We ran DFT-PBEsol on CsLiAg2Cl6 (I-4m2) (at 1.5 GPa) and found that its volume is 24.4 Å³ per atom.